DFT results

Task: estimate the r2SCAN meta-GGA result for the barium zirconium iridium oxide Ba2ZrIrO6 (space group Fm-3m).
Answer: volume 14 Å³/atom

Q: What does r2SCAN meta-GGA give for Y4AgZn intermetallic (space group P4/mmm)?
A: The elastic shear modulus is 33.3 GPa, the modulus of elasticity is 82.9 GPa, the Poisson's coefficient ν is 0.25, the density ρ is 5.47 g cm⁻³, the hydrostatic bulk modulus is 54.4 GPa and the elastic anisotropy (universal index) is 0.22.

Task: estimate the r²SCAN+rVV10 result for C4H10DyN3O12 (space group P-1).
Answer: electron effective mass m* 43.00 m_0

Q: What does r2SCAN meta-GGA give for Hf2NiZn intermetallic (space group P4/mmm)?
A: The unsigned quadrupole coupling constant (QCC) of Ni is 5.49 MHz, the highest-frequency Ni NQR line is 2.74 MHz, the electric field gradient V_zz at Zn is 0.85 ×10²¹ V/m², the EFG asymmetry parameter η at the Zn site is 0.00, the unsigned quadrupole coupling constant (QCC) of Zn is 2.50 MHz and the highest-frequency Zn NQR line is 0.751 MHz.